Within DFT-HSE06, Bi4 O9 Zn1 (P2/c, no. 13) (remark: with spin-orbit coupling) is found to have an energy relative to the most stable decomposition products of 104 meV/atom.
Within DFT-r2SCAN, Co1 La4 Ni1 (Pmc2_1, no. 26) is found to have a mass density of 6.94 g cm⁻³, an energy relative to the most stable decomposition products of 18 meV/atom, an atomization energy per atom of 4.30 eV atom⁻¹ and a DOS(EF) of 0.78 per eV per atom.
Within PBE0, F8 Hf1 Li2 Pb1 (I-4, no. 82) is found to have an atomic volume of 12.6 Å^3/atom.
the MnP-type PtGe (001) surface (Pnma, no. 62) was studied in r2SCAN+rVV10, where its workfunction equals 4.82 eV.